Simulation summary

## MoSSe, ultrathin sheet, -1% biaxial strain in its plane
PBE results
mean distance to the nearest neighbour: 2.451 Å
height between the outermost atoms: 3.255 Å
shortest distance from S to its first shell of neighbours: 2.412 Å
longest distance from S to its first shell of neighbours: 2.412 Å

## CsRbSnFI<sub>5</sub> [Imm2, No. 44]
PBEsol results
energy of formation: -1.4 eV per atom